Within optB86b-vdW, CsGaSe2 (space group C2/c) is found to have a directionally averaged hole effective mass (harmonic mean) of 1.482 m₀.

CoSiSr (space group P4/nmm, tetragonal) was studied in PBEsol, where its formation energy from the elements equals -0.5 eV atom⁻¹.

KNaTeBr4Cl2 (space group C2) was studied in PBEsol, where its ε∞ (isotropic average) equals 3.384 and its static refractive index n(0) averaged over directions equals 1.839.

COSc2 (space group R-3m, rhombohedral) was studied in BEEF-vdW, where its formation energy from the elements equals -1.9 eV atom⁻¹.